First-principles data

According to r2SCAN meta-GGA, the Sc₃IrGa₂Al₃(101̄0) surface (space group P6̄2m) (t_film = 23.0 Å) has a workfunction of 3.65 eV.
According to SOGGA, a neutral Te monovacancy in Sb₃Te₂ (space group R3̄m) (Te-rich environment, 65 atoms per supercell) (remark: doubtful: it includes the strain energy of another functional's geometry) has a formation energy of 0.69 eV.